1. half-Heusler NbRuSb (110) surface (F-43m), 6.6 Å film: PBE surface energy γ 1.82 J/m^2
2. monoclinic ZrTa2C3 (100) surface (P21/m), 5.5 Å film: PET-OMat-S (machine-learned potential) surface energy γ 2.94 J/m^2
3. corundum-type rhodium(III) oxide (0001) surface, 18.7 Å film: PBEsol (remark: doubtful: it includes the strain energy of another functional's geometry) surface energy γ 1.50 J/m^2
4. AgInTe2 (R3m), (11-20) surface, 6.6 Å film: PW91 (remark: doubtful: it includes the strain energy of another functional's geometry) surface energy γ 0.10 J/m^2